| Crystal | Case | Theory | Remark | Ru 3d5/2 core-level binding energy (CLBE, Fermi-level reference, aligned to one measured peak) [eV] | Ru 3d5/2 chemical shift referenced to the substrate's own Ru 3d5/2 line [eV] | Initial-state part of BE(Ru 3d5/2) − BE(substrate Ru 3d5/2) [eV] | Relaxation contribution to the Ru 3d5/2 chemical shift with respect to the substrate peak [eV] |
|---|---|---|---|---|---|---|---|
| Ru(0001)-(2×2) with 0.25 ML of O in hcp sites | surface Ru atom (bonded to 9 Ru, and to Cl of the adsorbate; 1.2 Å below the adsorbate-free surface's top heavy atom; one of 5 alike) beside reacted TiCl4 (split into Cl3Ti (on O and Ru) and Cl (on Ru)), at a coverage of 0.99/nm² | r2SCAN ΔSCF on r2SCAN+rVV10 geometries | its lab check passed, but had no case like this; other products may be lower | 279.72 | -0.27 | -0.25 | -0.02 |